First-principles data

| crystal | case | theory | remark | Δ‡G at 25 °C (greatest increase from the reactants or any preceding local minimum) [kJ mol⁻¹] | decadic logarithm of the Eyring–Polanyi rate per bond in s⁻¹ at 25 °C with etchant at 1 mol dm⁻³ |
|---|---|---|---|---|---|
| aqueous Si-O scission with NH3 as the etching species (Si(OSiH3)3-OH cluster for SiO2) | 3 further explicit waters, etchant at 1 mol/L, associative path | LC-ωPBE-D3(BJ)/SMD//B3LYP-D4 | this method missed its lab check | 132.4 | -10.4 |
| the aqueous cleavage of the Si-O bond of Si(CH3)(OH)2-OSiH3 (a cluster model of a low-k organosilicate) by HF2⁻ | 6 further explicit waters, etchant at 1 mol/L, associative path | LC-ωPBE-D3(BJ)/SMD//B3LYP-D4 | this method missed its lab check | 63.4 | 1.7 |